Computed values

[transition-state theory on r²SCAN+rVV10] Si0.5Ge0.5(100)-(2×1), with one H on each dimer atom, etch step Cl2(g) → Cl (on a further Si) + Cl (on the site's neighbour Si), with the surface's Si-Si parted, and Si-H formed (the first reaction of Cl2 near the Si-Si back bond of (*GeH)(*Si)2SiH), near the site: one Si that starts bonded to Si at 2.35, Ge at 2.38, Ge at 2.40 and Ge at 2.41 Å, 1.22 nm² cell (remark: this method missed its lab check on barriers; another bond may react more easily; one random arrangement of the alloy; the path was followed in a higher electronic state): log10 reaction rate (s⁻¹ per free site, from gas, 1 Torr, 25 °C) = 4.3, log10 reaction rate (s⁻¹ per free site, from gas, 1 Torr, 250 °C) = 3.8, log10 reaction rate (s⁻¹ per free site, from gas, 1 Torr, 600 °C) = 3.6, base-10 logarithm of the first-order rate constant in s⁻¹ for reaction of the adsorbed reactant at 25 °C = 9.3, base-10 logarithm of the first-order rate constant in s⁻¹ for reaction of the adsorbed reactant at 250 °C = 10.8, base-10 logarithm of the first-order rate constant in s⁻¹ for reaction of the adsorbed reactant at 600 °C = 11.5
[PBEsol on r²SCAN+rVV10 geometries] perovskite SrTiO3 with 4 Ba for Sr and 4 Hf for Ti in 8 formula units, one quasi-random cell, stress-free, space group Cc, pseudocubic axes a ≤ b ≤ c (remark: not checked against measurements): mean Sr Born charge Z* parallel to a = 2.51 e, mean Sr BEC along b = 2.63 e, mean Z*cc(Sr) = 2.63 e, mean Ba Born charge Z* parallel to a = 2.78 e, mean Ba BEC along b = 2.72 e, mean Z*cc(Ba) = 2.72 e
[G0W0@ωB97X-D3(BJ)//ωB97X-D3(BJ)] gaseous MgCl(NHMe), name: chloro(methylamido)magnesium (remark: not checked against measurements): ionization energy of occupied level 2, counted from the highest, degenerate levels grouped = 11.5 eV, ionization energy of occupied level 3, counted from the highest, degenerate levels grouped = 11.6 eV, ionization energy of occupied level 4, counted from the highest, degenerate levels grouped = 12.7 eV, ionization energy of occupied level 5, counted from the highest, degenerate levels grouped = 14.0 eV, ionization energy of occupied level 6, counted from the highest, degenerate levels grouped = 14.6 eV, ionization energy of occupied level 7, counted from the highest, degenerate levels grouped = 15.7 eV
[r²SCAN-D4//ωB97X-D3(BJ)] gas-phase ion-pair formation e⁻ + Zr(NMe2)3(OSiH3) → Zr(NMe2)2(OSiH3)⁺ + NMe2⁻ + e⁻ (remark: not checked against measurements): thermochemical onset at 0 K = 8.74 eV
[LAK on r²SCAN geometries] amorphous In-Ga-O with In:Ga = 2:1, O atom (bonded to 1 In and 2 Ga; 3.44 Å from the defect) at an O vacancy holding one H (charge -1; as H on metal; the missing O was bonded to 2 In and 1 Ga; nearest metals Ga at 1.6 Å, In at 1.9 Å, In at 2.4 Å, In at 3.1 Å and Ga at 3.1 Å) (remark: such values missed their lab check; a learned potential made the glass; metals trap two of the electrons, and in HSE06 such forms are almost never as stable as charge +1): C_Q (e²qQ/h) of ¹⁷O = 4.28 MHz
[DD-RSH-CAM] Al2SbAs [P-4m2], Ir on Al's site, an ordered alloy: max. stable charge state q = 1 e, minimum stable charge state = -1 e
[transition-state theory on rev-vdW-DF2//r²SCAN+rVV10] bare GaAs(111)A-(2×2), reaction Ga(C2H5)3(g) → Ga(C2H5)2* + C2H5* (dissociative adsorption; Ga(C2H5)2 goes to the As atom and C2H5 to the Ga atom) at two bonded surface atoms (bare Ga and bare As), cell cross-section 1.66 nm² parallel to the surface (remark: r2SCAN+rVV10 missed its lab check on barriers): log₁₀ of the first-order rate constant for reaction from the adsorbed state, in s⁻¹, at 400 °C = 10.7, log₁₀ of the first-order rate constant for reaction from the adsorbed state, in s⁻¹, at 550 °C = 10.9, log₁₀ of the first-order rate constant for reaction from the adsorbed state, in s⁻¹, at 700 °C = 11.1
[RPBE//rev-vdW-DF2] bond-breaking step N2H4* → NH2NH* + hydrogen adatom on iridium (111) with a preadsorbed CO density of 7.8 nm⁻², 1.03 nm² of surface per periodic cell (remark: the layer rearranges into a higher form than its reference, and a lower one may exist; any barrier to entering the layer is left out): transition-state energy referenced to the vapour-phase reactant = 0.81 eV
[DD-PBE0] hydrogen interstitial defect in amorphous In-Sn-Zn oxide of metal composition In:Sn:Zn = 4:1:1, mean across sites (remark: a learned potential made the glass; not checked against measurements; only 5 of 18 sites gave a value; in r2SCAN it would probably ionise first at some sites; a larger cell would probably lower r2SCAN's barrier at most sites): smallest single-jump barrier for metal-bonded H to form a hydroxyl group, charge state -1 = 0.85 eV
[HSE06] luzonite-type Ga3AlAs4, Bi on Al's site, an ordered alloy: PL FWHM (300 K, hole capture, initial charge 0) = 0.19 eV
[PBEsol] β-Si3N4(0001) with 6.0 NH2 and 6.0 NH per nm², band of the symmetric N-H stretch of NH2 bonded to Hf and N (one mode per cell) at the reacting site after the step N-HfCl3* + N2H4 → N-HfCl2(NHNH2)* + HCl (earlier: HfCl4 binds at N-H and loses Cl as HCl), 1.5 nm² cell (remark: not checked against measurements; the product may have lower forms; rough, from few k-points): IR intensity per cell summed over both in-plane directions = 29 km/mol
[HSE06] Al7BN8 [Cm], Ar in an interstitial position (Ar_i), alloy with ordered site occupancies (remark: the carriers may be the host's own; a lower state may be missing; the guest may have taken a host atom's site; the host's gap may be too narrow; this method missed its lab check): transition level ε(3+/2+) measured from the VBM = 1.07 eV, transition level ε(3+/2+) measured down from the CBM = 3.97 eV, transition level ε(2+/0) measured from the VBM = 2.44 eV, transition level ε(2+/0) measured down from the CBM = 2.60 eV
[rev-vdW-DF2] bare (110)-oriented RuAl surface, ordered monolayer of the phosphonic acid C6H7O3P (R-PO(OH)2 → RPO3* + H2, R = phenyl), areal density 3.99 nm⁻², 2-molecule supercell (remark: this kind of calculation missed its lab check; r2SCAN+rVV10's magnetism here may be an artefact; such tilts were far too large): average angle between the molecular tails and the surface normal = 11 degrees
[LAK ΔSCF on r²SCAN geometries] amorphous Ga-Zn-O with Ga:Zn = 5:1, O atom (neighbours Ga at 1.82 Å (which has 4 O), Ga at 1.90 Å (3 O), Zn at 1.98 Å (4 O); 2.97 Å from the defect) at an O vacancy with one H 2.1 Å away (charge -1; as H on metal; the missing O was bonded to 3 Ga; the metals nearest to the vacant site are Ga at 1.5 Å, Ga at 1.6 Å, Ga at 2.1 Å, Ga at 3.2 Å and Zn at 3.3 Å) (remark: not checked against measurements; a learned potential made the glass; metals trap two of the electrons; without the cell's charged background, about 0.2 eV higher per unit of positive charge): ΔBE(O 1s) relative to the O mean in the defect-free film = -0.43 eV
[DD-RSH-CAM] ordered Ga0.125Al0.875N [Cm], Ag-for-Ga substitution (Ag_Ga), alloy with ordered site occupancies (remark: a further charge may be stable): max. stable charge state q = 4 e, minimum stable charge state = -2 e
[r2SCAN] nickel silicide (Ni3Si) [Pm-3m], Sn diffusing interstitially (remark: not checked against measurements; a lower, disordered structure isn't counted): Em (3D) = 1.89 eV, solution energy at the highest saddle point, relative to bulk Sn = 7.17 eV
[r2SCAN] additional Ti atom in porous low-k organosilicate (SiCOH) containing two CH3 groups for every three Si, for q = 0, averaged over cells with only the lowest-energy site of each counted (remark: not checked against measurements; the glass is a bond-switching model): solution energy relative to bulk Ti = 2.00 eV, E_sol (ref. free Ti atom) = -2.65 eV
[LAK on r²SCAN geometries] In-Ga-Zn oxide (amorphous, 2:3:1 metal atomic ratio), In atom (neighbours O at 2.02, 2.04, 2.07, 2.18 and 2.40 Å; nearest metal Ga at 2.90 Å; 2.54 Å from the defect) at an O vacancy (charge +2; the missing O was bonded to 1 In and 2 Ga; nearest metals Ga at 2.4 Å, In at 2.5 Å, Ga at 3.4 Å, In at 3.4 Å and Ga at 3.4 Å) (remark: such values missed their lab check, which had only other elements; a learned potential made the glass; includes a lasting rearrangement of the glass): nuclear quadrupole interaction constant C_Q(¹¹⁵In) = 303 MHz, asymmetry parameter of the nuclear quadrupole interaction = 0.52
[r²SCAN with half a core hole] amorphous InGaZnO4 of low density (5.24 g/cm³), O atom (neighbours Ga at 1.84 Å (which has 4 O), Zn at 1.85 Å (3 O), Zn at 1.90 Å (3 O); 2.82 Å from the defect) at an O vacancy (charge 0; the missing O was bonded to 1 In and 3 Zn; nearest metals Zn at 1.8 Å, In at 1.9 Å, Zn at 2.3 Å and Zn at 2.7 Å) (remark: such values missed their lab check; a learned potential made the glass): E_onset(with defect) − E_onset(without defect) for the same atom's O K-edge absorption = 0.04 eV, shift in the center of gravity of the O K-edge absorption relative to the same atom without the defect = -0.03 eV
[HISS] a Si vacancy near the interface of SiO2 on Si0.75Ge0.25(110) strained to Si, 6.5 Å into the Si0.75Ge0.25 from interface 2, at a site bonded to 2 Ge + 2 Si, Fermi level at the VBM of Si0.75Ge0.25, against Si (remark: one site in one model; a nearby site is lower; a lower state of another sort isn't counted; not checked against measurements): E^f (q = -2) = 5.96 eV
[PBEsol on HSE06 geometries] bixbyite In2O3, Se-for-O substitution (Se_O), charge +1, spin 1/2, about C1 symmetry, nucleus: In with 6 O at 2.12 to 2.25 Å, 3.51 Å from the atom with the most spin (remark: this charge is never the stable one): quadrupolar coupling constant CQ of ¹¹⁵In = 105 MHz, atomic spin population (Voronoi partitioning) = -0.003 electrons
[HSE06] 4H-SiC, B-Mg pair (B_C–Mg_Si), 4H polytype, charge -2, spin 1/2, on the quasi-cubic site of C and the quasi-cubic site of Si, about C3v symmetry, nucleus: C with 4 Si at 1.86 to 1.92 Å, 2.95 Å from the atom with the most spin, mean of 3 alike: isotropic ¹³C hyperfine coupling constant = 28.7 MHz, dipolar ¹³C hyperfine coupling constant T (A∥ = a_iso + 2T) = 3.85 MHz, atomic spin population (Voronoi partitioning) = 0.040 electrons, local s-channel spin population (PAW-sphere projection) = 0.004 electrons, net p-electron spin within the atom's projector augmented-wave sphere = 0.020 electrons
[rev-vdW-DF2] MoCl5 adsorbed on bare Cu(100), coverage 0.99 per nm², intact (remark: the same calculation in r2SCAN+rVV10 missed its lab check): adsorption energy E_ads (negative = exothermic) = -3.24 eV
[LAK] Hf on Al's site in a stack of amorphous Al2O3 between Mo(110) electrodes with 6.2 more O per nm², 2.3 Å from the outer electrode plane, interface 1, nearest neighbours 5 O, 8.9×10¹³ per cm² (remark: one site in one model): ΔN_Bader of the electrode due to the defect (positive for electrons gained) = 0.46, charge state of the Hf atom by Bader charge partitioning = 2.62 e